{"compound": "Ca₂OBr₂", "space_group": "No. 65", "method": "HSE06@PBE", "theoretical minimum vertical band gap [eV]": 4.518}
{"compound": "NbInC₂", "space_group": "No. 186", "system": "-1.5% (0001) biaxial strain", "method": "HSE06@PBE", "theoretical minimum vertical band gap [eV]": 2.287}
{"compound": "CdMg₃O₄", "space_group": "No. 221", "method": "PBEsol", "theoretical minimum vertical band gap [eV]": 2.818}
{"compound": "Y6ScGaN8", "space_group": "C2/m", "system": "+0.5% uniaxial strain along [001]", "method": "PBEsol", "theoretical minimum vertical band gap [eV]": 0.598}
{"compound": "Li₂NaH₃", "space_group": "No. 164", "method": "GLLB-SC", "theoretical minimum vertical band gap [eV]": 7.665}
{"compound": "CdZnC₂O₆", "space_group": "No. 148", "method": "HSE06@PBE", "theoretical minimum vertical band gap [eV]": 6.088}
{"compound": "titanium dioxide(B)", "system": "uniaxially strained by +3.6% along [001]", "method": "HSE06", "theoretical minimum vertical band gap [eV]": 4.411, "measured": "unstrained TiO2 (anatase, I41/amd): smallest direct gap = 3.5 eV"}
{"compound": "NbTaO₅", "space_group": "No. 6", "method": "r2SCAN", "theoretical minimum vertical band gap [eV]": 2.799}
{"compound": "SnGe₃Se₃Te", "space_group": "No. 6", "method": "rev-vdW-DF2", "theoretical minimum vertical band gap [eV]": 0.511}
{"compound": "SnGeSTe", "space_group": "No. 160", "system": "applied [1-100]–[0001] shear of +2.25%", "method": "HSE06@PBE", "theoretical minimum vertical band gap [eV]": 0.493}
{"compound": "ScInN2", "space_group": "P4/mmm", "system": "-1.5% uniaxial strain along [001]", "method": "GW (G₀W₀@LDA)", "theoretical minimum vertical band gap [eV]": 1.816}
{"compound": "NbScSr₂O₆", "space_group": "No. 123", "method": "PBEsol+U", "theoretical minimum vertical band gap [eV]": 2.456}
{"compound": "Tl2FBr", "space_group": "Amm2", "system": "at 8 GPa", "method": "PBE", "theoretical minimum vertical band gap [eV]": 1.711}
{"compound": "SnPt3S8", "system": "sheet", "method": "HSEsol", "theoretical minimum vertical band gap [eV]": 2.603}
{"compound": "Mg₂SSe", "space_group": "No. 156", "system": "at 2 GPa", "method": "GW (G₀W₀@PBE)", "theoretical minimum vertical band gap [eV]": 4.357}
{"compound": "TiSnBa₂O₆", "space_group": "No. 123", "system": "uniaxially strained by +1% along [100]", "method": "GW (G₀W₀@PBE)", "theoretical minimum vertical band gap [eV]": 3.519}
{"compound": "γ-silicon nitride", "space_group": "No. 227", "system": "-1.5% (001) biaxial strain", "method": "HSE06@PBE", "theoretical minimum vertical band gap [eV]": 4.692, "measured": "unstrained Si3N4 (γ, spinel, Fd-3m): band gap = 5.05 eV"}
{"compound": "hexagonal diamond Si", "space_group": "P63/mmc", "method": "GW (G₀W₀@LDA)", "theoretical minimum vertical band gap [eV]": 1.541, "measured": "Si (Fd-3m): smallest direct gap = 3.45 eV (low temperature)"}
{"compound": "MgNaAs", "space_group": "No. 194", "method": "GW (G₀W₀@PBEsol)", "theoretical minimum vertical band gap [eV]": 1.112}
{"compound": "silicon carbide", "space_group": "No. 38", "system": "+2% (001) biaxial strain", "method": "GLLB-SC", "theoretical minimum vertical band gap [eV]": 0.754, "measured": "unstrained SiC (3C, F-43m): smallest direct gap = 6.0 eV (298 K)"}
{"compound": "cubic perovskite rubidium zinc fluoride", "system": "applied [110]–[001] shear of +1.5%", "method": "HSE06@PBE", "theoretical minimum vertical band gap [eV]": 7.440}
{"compound": "MoWO₆", "space_group": "No. 6", "system": "+1% (001) biaxial strain", "method": "LDA", "theoretical minimum vertical band gap [eV]": 2.330}
{"compound": "Al₃GaInN₅", "space_group": "No. 160", "system": "(0001)-plane biaxial strain: +2%, cell clamped out of plane", "method": "PBE", "theoretical minimum vertical band gap [eV]": 1.177}
{"compound": "MoWTe₄", "system": "nanosheet, under an in-plane biaxial strain of +0.8%", "method": "HSE06@PBE", "remark": "doubtful: the k-points may have missed a band edge, or a crossing of bands", "theoretical minimum vertical band gap [eV]": 1.437}